Calculated properties

At the r²SCAN on HSE06 geometries level, a Li–Li defect pair (Li_Zn–Li_Zn) in wurtzite OZn (charge -1, spin 1/2, about C1 symmetry, nucleus: Zn with 4 O at 1.95 to 1.98 Å, 1.98 Å from the atom with the most spin) (remark: the isotropic part lacks core polarization) shows an isotropic hyperfine coupling constant of ⁶⁷Zn of -21.5 MHz and a b(⁶⁷Zn) (hyperfine convention A∥ = a + 2b) of -2.60 MHz.